Computed values

- HfAl2O5 with an amorphous structure, one Ne atom, at one cell's lowest site, centred 2.43 Å from the nearest atom of the undisturbed glass, closest contact Ne to O 2.54 Å, at rest: r²SCAN+rVV10 (remark: a learned potential made the glass) net charge on the Ne atom by Bader partitioning -0.04 e, Δr_max of the host atoms 0.13 angstrom, glass strain energy 0.06 eV